Calculated properties

compound  symmetry  functional  mean atomic volume [A^3/atom]
Ag1 Sc3  I4/mcm  r²SCAN  22.1